Task: estimate the RPBE result for diffusion of the Si vacancy along the coincidence interface of B20 CoSi(001) with O-terminated α-quartz SiO2(0001) (matched at 8:7 surface cells, rotated by 0°, SiO2 strained by 2.9% and 1.8%) (remark: the same calculation in r2SCAN missed its lab check; an idealized interface; the host has moments that may be an artifact; not relaxed in its magnetic state; the interface was relaxed in a higher electronic state).
Answer: migration barrier along [100] 1.34 eV, migration barrier along [010] 1.90 eV, lowest-direction migration energy relative to bulk 0.42 eV and migration barrier in the easiest direction minus the bulk's, plus the segregation energy -0.91 eV

Q: What does HISS give for Cu on Ga's site in zinc-blende GaP [F-43m] (net spin 1 μB at charge -1 and 0 μB at charge -2) (remark: such values missed their lab check)?
A: The relaxation energy in charge state -1, from the equilibrium geometry of charge state -2 is 0.15 eV, the Huang–Rhys factor in charge state -1, starting from the geometry of charge state -2 is 7.0, the effective vibrational quantum ħΩ at charge -1 along the generalized coordinate Q between charge states -1 and -2 is 19 meV, the relaxation energy in charge state -2, from the equilibrium geometry of charge state -1 is 0.15 eV, the Huang–Rhys factor in charge state -2, starting from the geometry of charge state -1 is 7.0 and the effective vibrational quantum ħΩ at charge -2 along the generalized coordinate Q between charge states -1 and -2 is 20 meV.

Q: What does rev-vdW-DF2//r²SCAN+rVV10 give for the reaction O(surface) + F2(g) → 2 F(surface) + 1/2 O2(g) on initially clean rutile GeO2(110) with 3.7 O atoms per nm² each replaced by 2 F atoms (1.07 nm² cell) (remark: not checked against measurements; sensitive to the slab's thickness)?
A: The mean ΔE_rxn from zero up to this coverage is -4.12 eV.

Q: What does PBEsol on HSE06 geometries give for a substitutional selenium impurity next to a substitutional tin impurity (Se(Si)–Sn(Si)) in silicon (charge +1, spin 1/2, about C3v symmetry, nucleus: Si with 4 Si at 2.35 to 2.36 Å, 3.7 Å from the atom with the most spin, mean of 6 alike) (remark: probably depends on the cell's size; the isotropic part lacks core polarization)?
A: The Fermi-contact hyperfine coupling a for silicon-29 is -11.3 MHz and the A_dip(²⁹Si) (A∥ = A_iso + 2A_dip) is -0.64 MHz.